{"formula": "zinc-blende aluminium phosphide", "sg": "F-43m", "case": "As_Al, neutral, 1e20 defects/cm³", "xc": "HSE06 (partly with r2SCAN force constants) + T-matrix and Boltzmann transport", "remark": "the same calculation in r2SCAN missed its lab check; from a small supercell, whose images affect the defect strongly", "lattice thermal conductivity at 200 K [W/(m K)]": 47.6, "lattice thermal conductivity at 400 K [W/(m K)]": 29.8, "lattice thermal conductivity at 600 K [W/(m K)]": 22.0}
{"formula": "amorphous InGaZnO4 of low density (5.24 g/cm³)", "case": "metal with a share of the trapped electrons at an O vacancy holding one H (charge -1; with two electrons trapped on metals)", "xc": "r²SCAN", "remark": "such values missed their lab check, which had only other elements; a learned potential made the glass; some sites may ionize in a larger cell; some sites include a lasting rearrangement of the glass; most sites are probably less stable than at charge +1", "size of the quadrupole coupling C_Q of ¹¹⁵In (mean over 23 sites where that is In) [MHz]": 286, "size of the quadrupole coupling C_Q of ¹¹⁵In (lowest of 23 sites where that is In) [MHz]": 132, "size of the quadrupole coupling C_Q of ¹¹⁵In (highest of 23 sites where that is In) [MHz]": 442, "scatter (1σ) of the size of the quadrupole coupling C_Q of ¹¹⁵In (over 23 sites where that is In) [MHz]": 82, "size of the quadrupole coupling C_Q of ¹¹⁵In (mean over the 12 sites where it's bonded to 3 O) [MHz]": 303, "size of the quadrupole coupling C_Q of ¹¹⁵In (mean over the 9 sites where it's bonded to 4 O) [MHz]": 277}
{"formula": "SiO2 in a low-density amorphous state", "case": "reaction Si-O + H2O → Si-OH + H-O of one molecule with one Si-O bond, at one 1.61 Å bond picked as typical, with the attacked Si bonded to 4 O, and the leaving O to 2 Si at an angle of 146° to the bond, in the product", "xc": "r2SCAN+rVV10", "remark": "the glass is a bond-switching model", "Bader charge of the attacked Si [e]": 3.25, "Bader charge of the leaving O [e]": -1.49, "Bader charge of the molecule's O [e]": -1.45, "Bader charge of the transferred H [e]": 0.68}
{"formula": "H-covered Si(001)-2×1", "case": "reaction Ge2H6(g) + H* → GeH3* + GeH4(g) (exchange with a surface group; the molecule's Ge atom gives one of its own H atoms to the leaving group, and takes the surface's) at a surface Si atom, 2.36 nm² cell", "xc": "transition-state theory on ωB97M-V//r2SCAN+rVV10 with a CCSD(T) cluster correction", "remark": "not checked against measurements; a lower path may exist", "log10 of the rate constant of crossing the barrier in s⁻¹ (from the adsorbed state, 800 °C)": 4.4, "log10 of the rate constant of crossing the barrier in s⁻¹ (from the adsorbed state, 1000 °C)": 5.8}